Calculated properties

Ta2WMo (P4mm), (110) surface, 9.0 Å film
functional: r²SCAN
E$_{surf}$: 2.96 J m-2

NbNi2Al (P4/mmm), Au substituting for Ni, 25% Au
functional: HSEsol
density of states N(E) averaged over approximately E$_{F}$ ± 0.4 eV: 0.535 states/eV per atom

C54 TiGe2 (Fddd), (110) surface, 4.3 Å film
functional: r²SCAN
electron work function: 3.98 eV

WTe$_{2}$ (Pnma, no. 62)
functional: r2SCAN+SOC
density of states N(E) averaged over approximately E$_{F}$ ± 0.4 eV: 0.227 states/eV per atom

WMo$_{3}$S$_{4}$Se$_{4}$ (Imm2, no. 44)
functional: r2SCAN+rVV10
a: 3.239 Å
length of lattice vector b: 25.78 Å
c: 5.601 Å

Sc2TaCo3 (P4/mmm)
functional: GGA-PBEsol
computed energy band gap: 0.00 eV

Pd$_{4}$Ag (Immm, no. 71), (001) slab, 20.8-Å-thick slab
functional: rVV10
electron work function: 5.27 eV

LaTi$_{2}$Ir$_{2}$ (I4/mmm, no. 139), neutral lanthanum vacancy (VLa), 25-atom cell, chemical potentials of the pure elements
functional: BEEF-vdW
remark: doubtful: it includes the strain energy of another functional's geometry
ΔE$_{f}$: 3.79 eV

LaBiTe (Pnma, no. 62), (100) slab, 4.0-Å-thick slab
functional: MS1
remark: doubtful: it includes the strain energy of another functional's geometry
E$_{surf}$: 0.85 J m-2

Sn$_{2}$AsTe (R3m, no. 160)
functional: vdW-DF-cx
density of states N(E) averaged over approximately E$_{F}$ ± 0.2 eV: 0.523 states/eV per atom
Fermi velocity averaged over the Fermi surface: 5.790 10⁵ m/s

MnSn (P6/mmm, no. 191), (10-11) slab, 10.6-Å-thick slab
functional: optB86b-vdW
remark: doubtful: it includes the strain energy of another functional's geometry
E$_{surf}$: 1.72 J m-2

Ba$_{2}$F$_{5}$ (Ibam, no. 72), chlorine dopant on a fluorine site (ClF) (site 2 of 3), 10% Cl doping
functional: r²SCAN
density of states N(E) averaged over approximately E$_{F}$ ± 0.4 eV: 0.328 states/eV per atom

ZrNiSi (Imm2, no. 44), niobium dopant on a zirconium site (NbZr) (site 1 of 2), 1 out of 8
functional: HSE
density of states N(E) averaged over approximately E$_{F}$ ± 0.4 eV: 0.426 states/eV per atom

K$_{3}$Rb$_{2}$AuO$_{2}$Te (P-4m2, no. 115)
functional: HSE
Hill-averaged shear modulus G$_{H}$: 10.43 GPa
Hill-averaged Young's modulus: 27.10 GPa
K$_{5}$AuO$_{2}$Te–Rb$_{5}$AuO$_{2}$Te mixing energy (P4/mmm endmembers as reference): 9.211 meV per atom
isotropic Poisson ratio (VRH): 0.300
longitudinal wave velocity of the polycrystalline aggregate: 3.124 km/s
polycrystalline transverse sound velocity: 1.671 km/s

LiBa3Nb2O9 (P-3m1), neutral Ba vacancy (site 1 of 2), 45-atom cell
functional: r²SCAN
density of states N(E) averaged over approximately E$_{F}$ ± 0.4 eV: 0.731 states/eV per atom

In8N3As5 (I-4m2), Si substituting for As (site 1 of 2), 1 in 10
functional: HSE
substitution energy: 1.71 eV

BaPtSnGe$_{2}$ (I4mm, no. 107), neutral germanium-on-platinum antisite defect (GePt), 25-atom cell, chemical potentials of the pure elements
functional: MACE-MPA-0 (machine-learned potential)
ΔE$_{f}$: 1.90 eV

In$_{5}$Ga$_{3}$Te$_{2}$Se$_{6}$ (Cm, no. 8), isolated sheet, thickness 1 layer
functional: rVV10
cleavage energy E$_{cl}$: 0.32 J m-2

Pt$_{4}$S$_{3}$Te$_{5}$ (P3m1, no. 156)
functional: r2SCAN+D3(BJ)
remark: doubtful
c: 20.48 Å

Cr2GaN (R3m), (11-20) surface, 4.2 Å film
functional: r²SCAN
remark: doubtful: differences from other cells or methods may come from unequal k-meshes, smearings or other settings
maximum atom-resolved spin moment: 2.976 Bohr magnetons

K$_{2}$VBr$_{6}$ (Fm-3m, no. 225)
functional: r²SCAN
spin polarization near the Fermi level: 94.21 %
maximum atom-resolved spin moment: 1.204 Bohr magnetons

Ba$_{2}$TiSe$_{4}$, slab cut parallel to the (100) plane, ≈7-Å-thick layer, indices in the ordered crystal's lattice basis
functional: HSE
computed energy band gap: 0.37 eV

Zr2I5Cl (Amm2)
functional: r2SCAN+rVV10
ΔE$_{f}$: -1.53 eV/atom

La$_{2}$Cu$_{2}$O$_{5}$ (Pbam, no. 55), gadolinium dopant on a lanthanum site (GdLa), 1 out of 8
functional: r²SCAN
spin polarization near the Fermi level: 14.51 %
maximum atom-resolved spin moment: 6.927 Bohr magnetons

monoclinic AlNbO$_{4}$, manganese dopant on a niobium site (MnNb), 1 out of 6
functional: TM
net magnetic moment of the simulation cell (spin only): 2 Bohr magnetons
maximum atom-resolved spin moment: 2.409 Bohr magnetons

delafossite CuInO2 (R-3m), P substituting for O, 1 in 14
functional: r2SCAN+rVV10
computed widest gap in the density of states around E$_{F}$: 0.783 eV
computed energy of the lowest unoccupied state relative to the highest occupied state: 0.000 eV

ScPtGaAl (Cmc2$_{1}$, no. 36), (110) slab, 11.5-Å-thick slab
functional: HISS
density of states N(E) averaged over approximately E$_{F}$ ± 0.2 eV: 0.376 states/eV per atom

CoPtCu$_{4}$ (P-3m1, no. 164), (10-10) slab, 4.5-Å-thick slab
functional: optPBE-vdW
electron work function: 4.93 eV

Ti$_{2}$PtNiSi$_{2}$ (R3m, no. 160), neutral silicon vacancy (VSi) (4-fold site), 24-atom cell, chemical potentials of the pure elements
functional: LAK
remark: doubtful: it includes the strain energy of another functional's geometry
ΔE$_{f}$: 3.55 eV

La6AgAuO12 (C2/m)
functional: SCAN+rVV10
remark: doubtful: it includes the strain energy of another functional's geometry
ΔE$_{f}$: -3.05 eV/atom

L12 NbRh$_{3}$, tin dopant on a niobium site (SnNb), 25% Sn doping
functional: SCAN
density of states N(E) averaged over approximately E$_{F}$ ± 0.4 eV: 0.633 states/eV per atom

TaGeTe4 (Cmc21)
functional: r²SCAN
remark: doubtful: it includes the strain energy of another functional's geometry
ΔE$_{f}$: -0.20 eV/atom